Computed values

[RPA+ on HSE06's orbitals] boron nitride, fluorine hopping between interstitial positions, zinc-blende, q=+1 (remark: r2SCAN's barrier changed by +0.38 eV from the smaller supercell to the larger, so it may not be converged in the cell's size; r2SCAN's value in the smaller cell, where this and the later corrections are taken, differs from the larger cell's by 0.23 eV; The program warned of gap_may_close; this method missed its lab check): migration barrier (in all three dimensions) = 1.85 eV
[r2SCAN+rVV10] iodine trioxide in No. 2: exfoliation energy = 24.2 meV/Å², exfoliation energy = 68 meV/atom, layer ionisation energy = 8.39 eV
[r2SCAN with HSE06 band edges] Hf₂BaO₅ in No. 12, Hf_Ba, on the 4i (0.15, 0, 0.5) site (remark: further charges may be stable): transition level above valence band (+2/+1) = 4.27 eV, transition level below conduction band (+2/+1) = 0.84 eV
[DFT-r2SCAN] double perovskite ReBa₂NaO₆(110) surface, top layer 2 O, then NaBa₂ReO₂, from the bulk band edges: electron affinity = 3.49 eV
[DFT-HSE06] Mg₆Se₅S(111) surface in No. 12, top layer Mg₂Se₂, then Mg₂SeS, from the bulk band edges: electron affinity = 2.91 eV
[DFT-r2SCAN] MgTi₂P₃O₁₂ in No. 167: magnetic moment = 0.06 μB/atom
[r2SCAN with HSE06 band edges] Ga₂Ca₃N₄ in No. 15, Nᵢ, in the growth limit that most favours this defect: formation energy with Fermi level in mid gap = 2.78 eV
[DFT-r2SCAN] Ga₂Sr₂O₅(100) surface in No. 61, top layer a half layer of Sr₂O₂, then Ga, O, O, O, Ga, SrO, SrO, Ga, O, O, O, Ga, Sr₂O₂ and Ga: outer atoms move out from slab middle (O) = -0.29 Å, outer atoms move out from slab middle (Sr) = -0.19 Å